DFT results

[hybrid DFT (HSE06)] near-interface indium vacancy at the Al2O3/In0.5Ga0.5As(001) interface with cation termination, 6.4 Å into the In0.5Ga0.5As from interface 2, the lower cation-terminated (001) face of In0.5Ga0.5As against Al2O3, at a site bonded to 4 As (remark: one site in one model; a metastable level; the defect moves or rebonds away from this site; this method missed its lab check; includes rebonding): defect transition level above the valence band of In0.5Ga0.5As for charge 0 → -1, without lattice relaxation after the transition = 0.81 eV, E_rel (q: 0 → -1, after the vertical transition) = 0.51 eV, defect transition level above the valence band of In0.5Ga0.5As for charge -1 → 0, without lattice relaxation after the transition = -0.16 eV, E_rel (q: -1 → 0, after the vertical transition) = 0.47 eV, mass-weighted atomic displacement on charge capture or emission, ΔQ (0/-1) = 25.8 amu^½ Å